GGA-PBEsol run on KHSe3(001) surface [#2], 6.3 Å film finished: E_surf = 0.22 J/m²
HSE run on As4Se3O4 [#38] finished: calculated band-gap energy = 0.00 eV
GGA-PBEsol run on TiTaMo4 [Cmmm], (010) surface, 14.3 Å film finished: N(E) within ~0.2 eV of EF = 1.167 states/eV per atom
PET-OMat-S (machine-learned potential) run on CaCuIn [#189] finished: C44 = 34.28 GPa, Hill-averaged Poisson ratio = 0.291, polycrystalline longitudinal elastic wave velocity vl = 3.874 km s⁻¹, transverse wave speed cT in a polycrystalline solid = 2.102 km s⁻¹, θD^el = 247.4 K
PET-OMAD-S+D3(BJ) (machine-learned potential) run on Ga8Te3Se4S [Pm], neutral Te vacancy (site 1 of 3), 32-atom cell, from the pure elements finished: formation energy = 2.20 eV
r²SCAN run on Hf4SbAsP2 [P-6m2], (11-20) surface, 3.7 Å film finished: mean nearest-neighbour distance = 2.574 Å, vertical distance between the film's topmost and bottommost nuclei = 3.416 Å, shortest interatomic distance = 2.516 Å
HISS run on RbTlI2 [R3m], (11-20) surface, 12.3 Å film finished: calculated band-gap energy = 3.81 eV
r2SCAN+rVV10 run on W2SeTe3 [#164] finished: lattice parameter a = 3.476 Å, lattice parameter c = 27.95 Å